Relaxed structures from a DFT study of Ta at the Σ13 (431)[-111] symmetric tilt grain boundary in fcc Cu

They can include metastable forms and reference structures, such as a clean host or a free molecule. Learned potentials proposed many of the starting structures, and made any amorphous part.

A periodic cell (Cu203Ta), relaxed in r2SCAN with the first 30 atoms held:
204
Lattice="8.2576 5.2632 0 -2.0644 10.5264 0 0 0 24.3957" pbc="T T T"
Cu -0.011 1.46 0
Cu 4.099 2.841 0
Cu 1.796 4.2 0
Cu 4.048 5.269 0
Cu 2.053 6.723 0
Cu -0.03 8.105 0
Cu 6.164 8.105 0
Cu 3.86 9.463 0
Cu -0.081 10.531 0
Cu 6.112 10.532 0
Cu 4.118 11.986 0
Cu 5.925 14.727 0
Cu 0.014 5.767 1.167
Cu 6.208 5.767 1.167
Cu 2.079 11.029 1.167
Cu 2.089 2.034 1.319
Cu 4.154 7.297 1.319
Cu 6.218 12.56 1.319
Cu -0.046 3.351 1.593
Cu 2.018 8.614 1.593
Cu 4.084 13.877 1.593
Cu -0.046 3.351 22.803
Cu 2.018 8.614 22.803
Cu 4.084 13.877 22.803
Cu 2.089 2.034 23.076
Cu 4.154 7.297 23.076
Cu 6.218 12.56 23.076
Cu 0.014 5.767 23.229
Cu 6.208 5.767 23.229
Cu 2.079 11.029 23.229
Cu 4.12 4.675 2.203
Cu 6.192 9.945 2.204
Cu -0.002 9.953 2.206
Cu 0.053 0.886 2.387
Cu 2.116 6.146 2.385
Cu 4.181 11.411 2.385
Cu 0.016 7.589 2.745
Cu 6.209 7.583 2.753
Cu 2.08 12.845 2.759
Cu 2.03 3.737 3.078
Cu 4.097 9.003 3.071
Cu 6.16 14.267 3.069
Cu 0.016 5.126 3.509
Cu 6.205 5.119 3.506
Cu 2.084 10.393 3.507
Cu 4.152 6.567 3.791
Cu 0.024 11.842 3.801
Cu 6.216 11.839 3.793
Cu 0.005 2.704 4.135
Cu 2.07 7.967 4.126
Cu 4.133 13.224 4.132
Cu 4.119 4.101 4.564
Cu -0.009 9.374 4.552
Cu 6.183 9.365 4.556
Cu 0.009 0.274 4.851
Cu 2.082 5.536 4.857
Cu 4.15 10.805 4.861
Cu 6.21 6.944 5.204
Cu 0.018 6.956 5.194
Cu 2.085 12.217 5.219
Cu 4.125 8.351 5.549
Cu 2.064 3.099 5.576
Cu 6.188 13.63 5.553
Cu 0.005 4.503 5.926
Cu 6.19 4.494 5.927
Cu 2.077 9.777 5.914
Cu -0.001 11.205 6.25
Cu 6.208 11.209 6.24
Cu 4.141 5.928 6.256
Cu 0.019 2.074 6.624
Cu 2.088 7.346 6.606
Cu 4.153 12.6 6.657
Cu 4.118 3.491 6.998
Cu 6.19 8.743 6.961
Cu 0.001 8.772 6.952
Cu 2.06 4.917 7.331
Cu 4.126 10.149 7.331
Cu 6.166 15.438 7.315
Cu 0.046 6.364 7.602
Cu 6.21 6.352 7.622
Cu 2.081 11.601 7.636
Cu 4.135 7.71 8.038
Cu 6.231 13.011 8.044
Cu 2.073 2.468 8.069
Cu -0.001 3.854 8.362
Cu 2.02 9.114 8.353
Cu 4.093 14.416 8.39
Cu 6.234 10.555 8.619
Cu 4.1 5.327 8.694
Cu -0.08 10.586 8.665
Cu 0.014 1.475 9.157
Cu 2.119 6.738 9.163
Ta 4.208 11.96 9.337
Cu -0.004 8.161 9.443
Cu 4.08 2.879 9.501
Cu 6.158 8.151 9.463
Cu 1.974 4.318 9.777
Cu 3.991 9.435 9.779
Cu 6.107 14.824 9.778
Cu -0.026 5.788 9.923
Cu 1.935 10.959 9.95
Cu 6.16 5.786 9.969
Cu 2.069 1.894 10.666
Cu 4.162 7.129 10.759
Cu 6.344 12.507 10.816
Cu -0.068 3.284 10.87
Cu 1.977 8.463 10.94
Cu 4.016 4.749 11.049
Cu -0.122 9.995 11.045
Cu 6.035 10.101 10.972
Cu 4.063 13.903 10.978
Cu 1.983 3.877 12.194
Cu -0.063 5.367 12.154
Cu 6.122 5.461 12.227
Cu 6.196 7.853 12.214
Cu 4.061 9.171 12.207
Cu 2.052 10.599 12.179
Cu 4.322 11.698 12.225
Cu 0.193 1.17 12.278
Cu 2.044 13.018 12.261
Cu 6.114 14.49 12.252
Cu 2.225 6.371 12.404
Cu 0.02 7.793 12.366
Cu 6.106 10.131 13.348
Cu 4.049 4.828 13.388
Cu -0.064 10.128 13.384
Cu -0.065 3.353 13.532
Cu 2.038 8.613 13.575
Cu 4.061 13.89 13.557
Cu 2.083 2.003 13.805
Cu 4.18 7.252 13.771
Cu 6.21 12.536 13.801
Cu -0.015 5.894 14.388
Cu 2.047 11.148 14.408
Cu 6.176 5.869 14.459
Cu 1.986 4.423 14.608
Cu 4.067 9.691 14.621
Cu 6.129 14.95 14.642
Cu 6.163 8.258 14.942
Cu 4.092 2.983 14.972
Cu -0.026 8.262 14.976
Cu 0.02 1.58 15.264
Cu 2.091 6.827 15.258
Cu 4.15 12.097 15.261
Cu 4.094 5.431 15.732
Cu -0.027 10.706 15.732
Cu 6.17 10.701 15.707
Cu -0.037 3.99 16.012
Cu 6.157 3.973 16.036
Cu 2.034 9.249 16.027
Cu 4.116 7.845 16.341
Cu 2.045 2.59 16.354
Cu 6.178 13.106 16.354
Cu 0.005 6.44 16.759
Cu 6.195 6.447 16.782
Cu 2.07 11.703 16.77
Cu 2.039 5.006 17.074
Cu 4.111 10.27 17.073
Cu 6.17 15.538 17.081
Cu 4.103 3.584 17.425
Cu -0.025 8.85 17.423
Cu 6.17 8.853 17.409
Cu 0 2.175 17.776
Cu 2.066 7.431 17.769
Cu 4.128 12.693 17.781
Cu 4.123 6.025 18.146
Cu -0.003 11.292 18.146
Cu 6.19 11.288 18.135
Cu -0.011 4.586 18.465
Cu 6.181 4.585 18.474
Cu 2.055 9.847 18.469
Cu 2.046 3.176 18.84
Cu 4.113 8.438 18.835
Cu 6.173 13.702 18.839
Cu 0.006 7.022 19.184
Cu 6.199 7.026 19.191
Cu 2.07 12.285 19.193
Cu 0.008 0.342 19.54
Cu 2.072 5.603 19.537
Cu 4.138 10.865 19.539
Cu 4.111 4.167 19.84
Cu -0.018 9.431 19.836
Cu 6.178 9.431 19.832
Cu -0.004 2.76 20.265
Cu 2.06 8.022 20.262
Cu 4.124 13.286 20.269
Cu 2.08 1.364 20.599
Cu 4.144 6.628 20.598
Cu 6.209 11.89 20.591
Cu 0.017 5.176 20.882
Cu 6.21 5.176 20.884
Cu 2.081 10.436 20.883
Cu 2.027 3.779 21.338
Cu 4.093 9.041 21.335
Cu 6.157 14.305 21.336
Cu 0.008 7.616 21.647
Cu 6.203 7.617 21.649
Cu 2.073 12.88 21.653
Cu 0.05 0.917 22.005
Cu 2.113 6.182 22.003
Cu 4.178 11.443 22.006
Cu 4.133 4.72 22.183
Cu 0.005 9.981 22.183
Cu 6.199 9.984 22.179

A periodic cell (Cu203Ta), relaxed in r2SCAN with the first 30 atoms held:
204
Lattice="8.2576 5.2632 0 -2.0644 10.5264 0 0 0 24.3957" pbc="T T T"
Cu -0.011 1.46 0
Cu 4.099 2.841 0
Cu 1.796 4.2 0
Cu 4.048 5.269 0
Cu 2.053 6.723 0
Cu -0.03 8.105 0
Cu 6.164 8.105 0
Cu 3.86 9.463 0
Cu -0.081 10.531 0
Cu 6.112 10.532 0
Cu 4.118 11.986 0
Cu 5.925 14.727 0
Cu 0.014 5.767 1.167
Cu 6.208 5.767 1.167
Cu 2.079 11.029 1.167
Cu 2.089 2.034 1.319
Cu 4.154 7.297 1.319
Cu 6.218 12.56 1.319
Cu -0.046 3.351 1.593
Cu 2.018 8.614 1.593
Cu 4.084 13.877 1.593
Cu -0.046 3.351 22.803
Cu 2.018 8.614 22.803
Cu 4.084 13.877 22.803
Cu 2.089 2.034 23.076
Cu 4.154 7.297 23.076
Cu 6.218 12.56 23.076
Cu 0.014 5.767 23.229
Cu 6.208 5.767 23.229
Cu 2.079 11.029 23.229
Cu 4.128 4.705 2.214
Cu -0.004 9.969 2.213
Cu 6.191 9.97 2.209
Cu 0.047 0.903 2.391
Cu 2.113 6.167 2.383
Cu 4.175 11.436 2.39
Cu 0.002 7.602 2.742
Cu 6.199 7.604 2.749
Cu 2.072 12.869 2.752
Cu 2.024 3.761 3.068
Cu 4.089 9.031 3.06
Cu 6.152 14.288 3.072
Cu 0.008 5.152 3.511
Cu 6.204 5.157 3.516
Cu 2.072 10.425 3.512
Cu 2.074 1.344 3.803
Cu 4.138 6.608 3.802
Cu 6.202 11.871 3.799
Cu -0.011 2.733 4.13
Cu 2.05 8.005 4.115
Cu 4.118 13.268 4.139
Cu 4.108 4.146 4.569
Cu -0.025 9.402 4.557
Cu 6.168 9.405 4.556
Cu 2.062 5.579 4.842
Cu 0 0.31 4.867
Cu 4.126 10.85 4.856
Cu -0.005 6.993 5.2
Cu 6.188 6.992 5.211
Cu 2.058 12.265 5.218
Cu 4.096 8.417 5.545
Cu 2.044 3.148 5.561
Cu 6.17 13.668 5.571
Cu -0.026 4.546 5.926
Cu 6.175 4.551 5.946
Cu 2.044 9.827 5.924
Cu 4.113 5.999 6.263
Cu -0.018 11.249 6.258
Cu 6.17 11.251 6.252
Cu -0.005 2.139 6.61
Cu 2.055 7.416 6.585
Cu 4.116 12.669 6.631
Cu 4.098 3.566 6.999
Cu -0.028 8.815 6.976
Cu 6.143 8.805 6.965
Cu 2.024 4.972 7.309
Cu 4.088 10.231 7.322
Cu 6.166 15.484 7.339
Cu -0.024 6.4 7.609
Cu 6.198 6.401 7.632
Cu 2.051 11.679 7.634
Cu 4.105 7.821 8.037
Cu 2.038 2.548 8.06
Cu 6.163 13.065 8.064
Cu -0.077 3.93 8.395
Cu 6.16 3.944 8.419
Cu 2.025 9.242 8.374
Cu 4.11 5.405 8.699
Cu 6.13 10.632 8.671
Cu -0.037 10.657 8.693
Cu 2.044 6.852 9.03
Cu 0.011 1.51 9.09
Cu 4.136 12.027 9.108
Cu -0.05 8.239 9.419
Cu 6.136 8.187 9.439
Cu 4.111 2.922 9.463
Cu 4.047 9.627 9.822
Cu 6.131 14.903 9.837
Ta 1.972 4.446 9.934
Cu 6.199 5.846 10.018
Cu -0.113 5.926 9.97
Cu 2.042 11.091 9.998
Cu 2.087 1.874 10.629
Cu 4.124 7.145 10.571
Cu 6.16 12.438 10.589
Cu -0.093 3.087 10.935
Cu 2.018 8.436 10.881
Cu 4.099 13.714 10.904
Cu 6.178 10.001 11.03
Cu 4.223 4.739 11.101
Cu 0.004 9.984 11.056
Cu 0.169 5.149 12.124
Cu 6.41 5.2 12.218
Cu 2.377 6.248 12.23
Cu 0.041 7.589 12.222
Cu 4.168 9.002 12.199
Cu 2.195 10.446 12.191
Cu 2.134 12.869 12.245
Cu 6.268 14.263 12.21
Cu 0.344 1.012 12.342
Cu 2.152 3.691 12.339
Cu 6.196 7.607 12.269
Cu 4.426 11.537 12.272
Cu 4.188 4.731 13.412
Cu 0.05 9.965 13.382
Cu 6.233 9.986 13.358
Cu 2.069 8.434 13.526
Cu 4.145 13.72 13.538
Cu 0.003 3.2 13.563
Cu 4.181 7.147 13.849
Cu 6.27 12.4 13.824
Cu 2.139 1.847 13.906
Cu 0.053 5.782 14.36
Cu 6.225 5.815 14.416
Cu 2.113 11.06 14.402
Cu 4.116 9.603 14.585
Cu 6.184 14.874 14.591
Cu 2.066 4.333 14.665
Cu 4.151 2.895 14.981
Cu 0.021 8.141 14.961
Cu 6.206 8.173 14.973
Cu 0.055 1.478 15.309
Cu 2.122 6.736 15.305
Cu 4.194 12.005 15.287
Cu 4.148 5.36 15.747
Cu 0.019 10.596 15.734
Cu 6.217 10.619 15.706
Cu 0.011 3.91 16.019
Cu 2.075 9.166 16.004
Cu 4.143 14.437 16.01
Cu 6.218 13.043 16.344
Cu 2.086 2.503 16.378
Cu 4.154 7.782 16.356
Cu 0.037 6.358 16.753
Cu 6.229 6.372 16.779
Cu 2.103 11.625 16.77
Cu 2.081 4.937 17.101
Cu 4.145 10.2 17.065
Cu 6.205 15.461 17.078
Cu 4.144 3.519 17.429
Cu 0.011 8.772 17.418
Cu 6.206 8.79 17.422
Cu 0.027 2.109 17.791
Cu 2.094 7.374 17.779
Cu 4.159 12.638 17.774
Cu 0.021 11.223 18.145
Cu 6.217 11.231 18.132
Cu 4.154 5.971 18.154
Cu 0.017 4.529 18.471
Cu 6.21 4.53 18.469
Cu 2.082 9.79 18.465
Cu 2.072 3.12 18.847
Cu 4.138 8.389 18.837
Cu 6.201 13.648 18.835
Cu 0.028 6.969 19.183
Cu 6.221 6.977 19.196
Cu 2.092 12.234 19.19
Cu 0.027 0.294 19.544
Cu 2.093 5.561 19.549
Cu 4.156 10.823 19.534
Cu 4.132 4.125 19.841
Cu 0.003 9.385 19.834
Cu 6.196 9.393 19.837
Cu 0.013 2.721 20.272
Cu 2.077 7.983 20.267
Cu 4.14 13.246 20.263
Cu 4.158 6.594 20.604
Cu 0.029 11.851 20.601
Cu 6.223 11.855 20.593
Cu 0.027 5.142 20.887
Cu 6.218 5.142 20.887
Cu 2.092 10.404 20.886
Cu 2.039 3.751 21.329
Cu 4.104 9.017 21.327
Cu 6.165 14.277 21.328
Cu 0.017 7.593 21.641
Cu 6.211 7.598 21.647
Cu 2.083 12.858 21.645
Cu 0.055 0.893 22.012
Cu 2.12 6.157 22.013
Cu 4.185 11.422 22.008
Cu 4.134 4.696 22.188
Cu 0.004 9.956 22.186
Cu 6.199 9.963 22.186

A periodic cell (Cu203Ta), relaxed in r2SCAN with the first 30 atoms held:
204
Lattice="8.2576 5.2632 0 -2.0644 10.5264 0 0 0 24.3957" pbc="T T T"
Cu -0.011 1.46 0
Cu 4.099 2.841 0
Cu 1.796 4.2 0
Cu 4.048 5.269 0
Cu 2.053 6.723 0
Cu -0.03 8.105 0
Cu 6.164 8.105 0
Cu 3.86 9.463 0
Cu -0.081 10.531 0
Cu 6.112 10.532 0
Cu 4.118 11.986 0
Cu 5.925 14.727 0
Cu 0.014 5.767 1.167
Cu 6.208 5.767 1.167
Cu 2.079 11.029 1.167
Cu 2.089 2.034 1.319
Cu 4.154 7.297 1.319
Cu 6.218 12.56 1.319
Cu -0.046 3.351 1.593
Cu 2.018 8.614 1.593
Cu 4.084 13.877 1.593
Cu -0.046 3.351 22.803
Cu 2.018 8.614 22.803
Cu 4.084 13.877 22.803
Cu 2.089 2.034 23.076
Cu 4.154 7.297 23.076
Cu 6.218 12.56 23.076
Cu 0.014 5.767 23.229
Cu 6.208 5.767 23.229
Cu 2.079 11.029 23.229
Cu 4.135 4.708 2.209
Cu 0.003 9.964 2.208
Cu 6.196 9.966 2.214
Cu 0.051 0.9 2.387
Cu 2.117 6.169 2.389
Cu 4.183 11.426 2.389
Cu 0.016 7.6 2.748
Cu 2.082 12.867 2.747
Cu 6.209 7.601 2.75
Cu 2.034 3.763 3.057
Cu 4.098 9.021 3.075
Cu 6.163 14.283 3.06
Cu 0.023 5.138 3.505
Cu 6.215 5.15 3.507
Cu 2.089 10.415 3.515
Cu 2.091 1.344 3.771
Cu 4.154 6.606 3.799
Cu 6.218 11.86 3.801
Cu 0.01 2.729 4.132
Cu 2.07 7.996 4.14
Cu 4.136 13.256 4.126
Cu 4.115 4.139 4.549
Cu 0.002 9.397 4.549
Cu 6.191 9.394 4.566
Cu 0.014 0.303 4.846
Cu 2.085 5.572 4.856
Cu 4.151 10.83 4.865
Cu 0.021 6.963 5.194
Cu 6.213 6.983 5.208
Cu 2.093 12.257 5.204
Cu 2.066 3.148 5.547
Cu 6.2 13.663 5.544
Cu 4.129 8.4 5.571
Cu 0.008 4.537 5.934
Cu 6.175 4.537 5.912
Cu 2.071 9.818 5.947
Cu 0.012 11.258 6.205
Cu 4.137 5.98 6.255
Cu 6.213 11.244 6.263
Cu 0.019 2.119 6.62
Cu 2.09 7.391 6.621
Cu 4.179 12.666 6.609
Cu 4.129 3.546 6.971
Cu 0.004 8.758 6.951
Cu 6.194 8.796 6.987
Cu 2.058 4.983 7.32
Cu 4.146 10.219 7.331
Cu 6.151 15.463 7.299
Cu 0.025 6.378 7.639
Cu 6.207 6.376 7.624
Cu 2.14 11.676 7.636
Cu 2.065 2.595 8.03
Cu 4.156 7.771 8.057
Cu 6.214 13.067 8.065
Cu -0.019 3.929 8.392
Cu 2.108 9.157 8.405
Cu 4.101 14.444 8.393
Cu 4.103 5.365 8.681
Ta 0.011 10.643 8.712
Cu 6.194 10.639 8.689
Cu -0.02 1.538 9.123
Cu 2.105 6.754 9.146
Cu 4.199 12.039 9.117
Cu 4.098 2.923 9.444
Cu -0.005 8.144 9.482
Cu 6.164 8.2 9.453
Cu 2.007 4.352 9.819
Cu 4.098 9.625 9.807
Cu 6.111 14.886 9.845
Cu 0 5.783 10
Cu 6.166 5.819 9.981
Cu 2.15 11.121 10.072
Cu 4.173 7.178 10.606
Cu 6.24 12.431 10.624
Cu 2.089 1.909 10.676
Cu -0.039 3.216 10.909
Cu 2.041 8.507 10.891
Cu 4.071 13.734 10.891
Cu 4.103 4.757 11.037
Cu 6.175 10.021 11.045
Cu -0.023 9.984 11.137
Cu 2.063 3.833 12.23
Cu 6.258 5.244 12.194
Cu 0.061 5.262 12.217
Cu 2.324 6.338 12.162
Cu 0.02 7.676 12.239
Cu 6.208 7.675 12.215
Cu 4.126 9.064 12.208
Cu 4.381 11.577 12.168
Cu 2.072 12.944 12.226
Cu 6.186 14.312 12.228
Cu 0.25 1.047 12.289
Cu 2.124 10.513 12.268
Cu 4.101 4.754 13.375
Cu 6.163 10.013 13.379
Cu -0.033 3.236 13.535
Cu 2.023 8.473 13.542
Cu -0.025 10.019 13.453
Cu 4.091 13.741 13.525
Cu 2.106 1.918 13.814
Cu 4.155 7.166 13.795
Cu 6.223 12.42 13.806
Cu -0.011 5.809 14.434
Cu 6.186 5.82 14.405
Cu 2.049 11.089 14.466
Cu 2.006 4.359 14.621
Cu 4.06 9.618 14.6
Cu 6.126 14.873 14.612
Cu 4.112 2.927 14.97
Cu -0.026 8.169 14.984
Cu 6.168 8.181 14.96
Cu 0.027 1.495 15.27
Cu 2.088 6.759 15.295
Cu 4.156 12.029 15.289
Cu 4.107 5.375 15.721
Cu 6.163 10.629 15.725
Cu -0.028 10.64 15.764
Cu -0.031 3.913 16.018
Cu 2.034 9.179 16.024
Cu 4.1 14.45 16.012
Cu 4.118 7.793 16.343
Cu 2.057 2.531 16.355
Cu 6.181 13.049 16.354
Cu 0 6.377 16.781
Cu 6.198 6.384 16.765
Cu 2.07 11.654 16.796
Cu 2.045 4.952 17.081
Cu 4.106 10.216 17.073
Cu 6.17 15.475 17.077
Cu 4.111 3.54 17.424
Cu -0.022 8.795 17.431
Cu 6.172 8.796 17.421
Cu 0.004 2.118 17.774
Cu 2.066 7.384 17.784
Cu 4.132 12.653 17.783
Cu 4.126 5.982 18.14
Cu 6.188 11.239 18.145
Cu -0.004 11.246 18.161
Cu -0.009 4.535 18.471
Cu 6.185 4.543 18.469
Cu 2.054 9.804 18.474
Cu 2.049 3.135 18.842
Cu 4.112 8.398 18.832
Cu 6.178 13.659 18.841
Cu 0.006 6.98 19.194
Cu 6.201 6.984 19.187
Cu 2.072 12.252 19.201
Cu 0.008 0.304 19.541
Cu 2.073 5.568 19.543
Cu 4.136 10.833 19.539
Cu 4.114 4.139 19.838
Cu -0.017 9.396 19.842
Cu 6.175 9.396 19.837
Cu -0.003 2.726 20.267
Cu 2.062 7.992 20.268
Cu 4.126 13.258 20.269
Cu 2.081 1.337 20.606
Cu 4.146 6.601 20.596
Cu 6.208 11.861 20.599
Cu 0.012 5.146 20.887
Cu 6.208 5.15 20.886
Cu 2.078 10.411 20.888
Cu 2.029 3.76 21.333
Cu 4.093 9.021 21.326
Cu 6.157 14.284 21.332
Cu 0.01 7.599 21.648
Cu 6.203 7.599 21.644
Cu 2.075 12.866 21.651
Cu 0.049 0.898 22.01
Cu 2.114 6.164 22.008
Cu 4.178 11.426 22.009
Cu 4.13 4.704 22.186
Cu -0.001 9.962 22.189
Cu 6.191 9.962 22.187

A slab (Cu203Ta), relaxed in r2SCAN with the first 30 atoms held:
204
Lattice="8.2576 5.2632 0 -2.0644 10.5264 0 0 0 36.46" pbc="T T F"
Cu -0.029 3.389 15.951
Cu 2.035 8.652 15.951
Cu 4.101 13.914 15.951
Cu 2.105 2.071 16.213
Cu 4.17 7.334 16.213
Cu 6.234 12.597 16.213
Cu 0.033 5.803 16.358
Cu 6.226 5.803 16.358
Cu 2.098 11.066 16.358
Cu -0.005 1.479 17.526
Cu 4.051 5.285 17.508
Cu 2.059 6.742 17.526
Cu -0.078 10.548 17.508
Cu 6.115 10.548 17.508
Cu 4.125 12.004 17.526
Cu 4.105 2.859 17.551
Cu 1.799 4.215 17.596
Cu -0.025 8.122 17.551
Cu 6.169 8.122 17.551
Cu 3.864 9.479 17.596
Cu 5.928 14.742 17.596
Cu 0.005 5.762 18.693
Cu 6.199 5.762 18.693
Cu 2.071 11.025 18.693
Cu 2.086 2.026 18.859
Cu 4.151 7.29 18.859
Cu 6.215 12.553 18.859
Cu -0.052 3.346 19.14
Cu 2.012 8.609 19.14
Cu 4.077 13.871 19.14
Cu 4.169 4.812 6.501
Cu 0.04 10.075 6.498
Cu 6.233 10.075 6.5
Cu 0.014 3.401 6.797
Cu 2.079 8.665 6.797
Cu 4.143 13.928 6.796
Cu 2.069 1.975 7.096
Cu 4.134 7.239 7.096
Cu 6.197 12.502 7.096
Cu 0.015 5.822 7.393
Cu 6.209 5.823 7.393
Cu 2.079 11.085 7.393
Cu 2.07 4.394 7.725
Cu 4.134 9.657 7.725
Cu 6.199 14.92 7.723
Cu 4.125 2.949 8.06
Cu -0.004 8.212 8.06
Cu 6.19 8.213 8.062
Cu -0.001 1.538 8.405
Cu 2.064 6.801 8.404
Cu 4.128 12.065 8.404
Cu 4.125 5.417 8.817
Cu -0.004 10.68 8.816
Cu 6.189 10.68 8.817
Cu 0.012 3.989 9.158
Cu 6.205 3.989 9.157
Cu 2.076 9.252 9.159
Cu 2.073 2.583 9.514
Cu 4.137 7.847 9.515
Cu 6.201 13.11 9.514
Cu 0.023 6.426 9.843
Cu 6.216 6.426 9.844
Cu 2.087 11.689 9.844
Cu 2.081 5.01 10.208
Cu 4.145 10.273 10.208
Cu 6.21 15.536 10.207
Cu 4.14 3.583 10.53
Cu 0.011 8.846 10.53
Cu 6.204 8.846 10.531
Cu 0.019 2.171 10.908
Cu 2.083 7.433 10.908
Cu 4.148 12.697 10.906
Cu 4.154 6.024 11.251
Cu 0.025 11.287 11.25
Cu 6.219 11.288 11.251
Cu 0.021 4.595 11.588
Cu 6.215 4.595 11.588
Cu 2.086 9.858 11.589
Cu 2.074 3.185 11.972
Cu 4.138 8.449 11.973
Cu 6.202 13.712 11.972
Cu 0.031 7.029 12.297
Cu 6.224 7.029 12.297
Cu 2.095 12.292 12.297
Cu 0.039 0.354 12.669
Cu 2.103 5.617 12.67
Cu 4.168 10.881 12.67
Cu 4.14 4.179 12.952
Cu 0.011 9.441 12.953
Cu 6.205 9.442 12.953
Cu 0.018 2.779 13.397
Cu 2.083 8.041 13.399
Cu 4.147 13.305 13.396
Cu 2.107 1.383 13.715
Cu 4.171 6.647 13.715
Cu 6.236 11.91 13.714
Cu 0.046 5.196 14.009
Cu 6.239 5.196 14.009
Cu 2.11 10.459 14.009
Cu 2.052 3.799 14.467
Cu 4.116 9.064 14.469
Cu 6.18 14.327 14.467
Cu 0.03 7.641 14.771
Cu 6.223 7.642 14.771
Cu 2.095 12.904 14.771
Cu 0.074 0.946 15.132
Cu 2.14 6.208 15.133
Cu 4.204 11.474 15.131
Cu 4.162 4.747 15.293
Cu 0.032 10.011 15.293
Cu 6.225 10.012 15.294
Cu 4.115 4.695 19.723
Cu -0.016 9.96 19.725
Cu 6.181 9.96 19.727
Cu 0.04 0.897 19.915
Cu 2.103 6.155 19.916
Cu 4.168 11.419 19.916
Cu 0.003 7.593 20.29
Cu 6.195 7.595 20.291
Cu 2.067 12.858 20.283
Cu 2.019 3.748 20.599
Cu 4.086 9.016 20.6
Cu 6.15 14.281 20.6
Cu 0.004 5.147 21.049
Cu 6.198 5.147 21.043
Cu 2.066 10.407 21.043
Cu 2.071 1.328 21.343
Cu 4.137 6.589 21.337
Cu 6.204 11.856 21.337
Cu -0.01 2.726 21.671
Cu 2.055 7.985 21.667
Cu 4.12 13.251 21.667
Cu 4.105 4.127 22.085
Cu -0.016 9.391 22.088
Cu 6.172 9.394 22.093
Cu 0.005 0.301 22.385
Cu 2.068 5.555 22.382
Cu 4.134 10.828 22.386
Cu 2.061 12.241 22.741
Cu -0.002 6.976 22.763
Cu 6.192 6.978 22.758
Cu 2.047 3.129 23.101
Cu 4.109 8.393 23.092
Cu 6.178 13.66 23.087
Cu -0.01 4.54 23.471
Cu 6.178 4.545 23.457
Cu 2.059 9.804 23.461
Cu 4.121 5.966 23.798
Cu -0.01 11.229 23.806
Cu 6.186 11.233 23.802
Cu 2.053 7.367 24.139
Cu 4.123 12.655 24.137
Cu -0.008 2.118 24.152
Cu 4.114 3.536 24.51
Cu -0.005 8.803 24.513
Cu 6.175 8.797 24.516
Cu 4.114 10.227 24.848
Cu 6.168 15.479 24.844
Cu 2.05 4.949 24.856
Cu -0.008 6.373 25.216
Cu 6.18 6.368 25.207
Cu 2.053 11.639 25.194
Cu 4.112 7.781 25.549
Cu 6.198 13.064 25.546
Cu 2.044 2.514 25.578
Cu -0.022 3.935 25.923
Cu 6.172 3.949 25.912
Cu 2.048 9.175 25.914
Cu 4.094 5.381 26.252
Cu -0.034 10.617 26.27
Cu 6.185 10.631 26.251
Cu -0.017 1.503 26.617
Cu 2.042 6.777 26.625
Cu 4.153 12.065 26.6
Cu 6.184 8.18 26.945
Cu 4.09 2.978 26.957
Cu -0.03 8.206 26.972
Cu 2.018 4.343 27.305
Cu 4.156 9.582 27.276
Cu 6.149 14.865 27.31
Cu 6.126 5.772 27.646
Cu -0.049 5.77 27.654
Ta 2.077 11.034 27.784
Cu 1.987 1.907 28.114
Cu 4.064 7.159 28.071
Cu 6.147 12.425 28.052
Cu -0.081 3.307 28.402
Cu 4.045 13.84 28.392
Cu 1.977 8.525 28.47
Cu 4.05 4.769 28.747
Cu 6.147 10.026 28.737
Cu -0.088 9.997 28.825
Cu -0.071 0.902 29.077
Cu 2.004 6.145 29.086
Cu 4.157 11.517 29.244
Cu -0.094 7.568 29.396
Cu 6.125 7.607 29.368
Cu 2.023 12.924 29.524
Cu 4.069 9.076 29.636
Cu 1.992 3.764 29.694
Cu 6.082 14.253 29.693
Cu -0.041 5.155 29.979
Cu 6.134 5.174 29.968
Cu 2.029 10.446 30.165
